clean (0001) surface of cobalt, surface Co atom (bonded to 9 Co, and to Cl and Mo of the adsorbate; 0.1 Å above the adsorbate-free surface's top heavy atom; one of 4 alike) beside intact adsorbed MoCl5, surface coverage 1.19 nm⁻²
functional: r2SCAN on r2SCAN+rVV10 geometries
remark: at best metastable, as a reacted form is lower
Bader charge of Co (ground state): 0.10 e
Bader charge of Co (with the core hole, counting its charge): -0.01 e
local spin moment of Co (ground state): 1.77 μB
local spin moment of Co (with the core hole): 0.44 μB
range of the initial-state Co 2p3/2 shifts over the like atoms (highest less lowest): 0.08 eV

bare CoSi2(111) slab whose topmost trilayer is Si–Co–Si, surface Co atom (bonded to 7 Si, and to B of the adsorbate; 0.5 Å below the adsorbate-free surface's top heavy atom) beside reacted BCl3 (split into BCl2 (on Co and Si) and Cl (on Co and Si)), surface coverage 0.91 nm⁻²
functional: r2SCAN on r2SCAN+rVV10 geometries
remark: other products may be lower
Bader charge of Co (ground state): -1.05 e
Bader charge of Co (with the core hole, counting its charge): -0.79 e